{"formula": "PbZnS2", "sg": "R3m, #160", "case": "S-site As (As_{S}) (3-fold site), 1 out of 14", "xc": "rev-vdW-DF2", "substitution energy [eV]": 2.19}